Calculated properties

Crystal; Case; Functional; Remark; Result
*CH3CNC → *CH2CNC + *H over Ru(10-15); -; harmonic transition-state theory on r2SCAN+rVV10//rev-vdW-DF2; the same calculation in rev-vdW-DF2 missed its lab check on barriers; "log10 of the forward rate constant in s⁻¹ (200 °C) 8.5; log10 of the forward rate constant in s⁻¹ (300 °C) 9.2; log10 of the forward rate constant in s⁻¹ (400 °C) 9.6; log10 of the backward rate constant in s⁻¹ (300 °C, per site at unit coverages) 7.3"
*SiHF2 → *SiHF + *F over Mo(321); -; harmonic transition-state theory on r2SCAN+rVV10//rev-vdW-DF2; the same calculation in rev-vdW-DF2 missed its lab check on barriers; "log10 of the forward rate constant in s⁻¹ (200 °C) 9.2; log10 of the forward rate constant in s⁻¹ (300 °C) 9.9; log10 of the forward rate constant in s⁻¹ (400 °C) 10.4; log10 of the backward rate constant in s⁻¹ (300 °C, per site at unit coverages) 3.0"
CO dissociation (CO* → C* + O*) on Rh(111) with atomic carbon preadsorbed at 4.0 nm⁻²; slab cell with a surface area of 1.01 nm²; harmonic transition-state theory on RPBE//rev-vdW-DF2; the layer rearranges into a higher form than its reference, and a lower one may exist; "log10 of the forward rate constant in s⁻¹ (200 °C) -25.7; log10 of the forward rate constant in s⁻¹ (300 °C) -19.2; log10 of the forward rate constant in s⁻¹ (400 °C) -14.6; log10 of the backward rate constant in s⁻¹ (300 °C, per site at unit coverages) -0.7; log10 of the reaction probability per collision from the gas (300 °C, if the layer doesn't block it) -23.0"
reaction cod* → cyclo[CCH2CH2CHCHCH2CH2CH]* + H* on Ir(211); cod: 1,5-cyclooctadiene; harmonic transition-state theory on r2SCAN+rVV10//rev-vdW-DF2; the same calculation in rev-vdW-DF2 missed its lab check on barriers; "log10 of the forward rate constant in s⁻¹ (200 °C) 10.0; log10 of the forward rate constant in s⁻¹ (300 °C) 10.5; log10 of the forward rate constant in s⁻¹ (400 °C) 10.8; log10 of the backward rate constant in s⁻¹ (300 °C, per site at unit coverages) 4.0; log10 of the reaction probability per collision from the gas (300 °C) 0.0"
reaction SiCl* → Cl* + Si* on Si-terminated tetragonal MoSi2(112) precovered with 4.8 Si per nm²; slab cell with a surface area of 1.24 nm²; harmonic transition-state theory on rev-vdW-DF2; "this method missed its lab check on clean surfaces' barriers; the barrier may be far too high, as the path may not begin at the reactant's lowest pose; the surface itself rearranges; a lower path, on which other bonds change too, may exist"; "log10 of the forward rate constant in s⁻¹ (200 °C) 2.2; log10 of the forward rate constant in s⁻¹ (300 °C) 4.1; log10 of the forward rate constant in s⁻¹ (400 °C) 5.4"